Simulation summary

Formula & Space group & Functional & Volume [Å³/atom] \\
\hline
LuAgSeS & I41md & DFT (r2SCAN) & 22.3 \\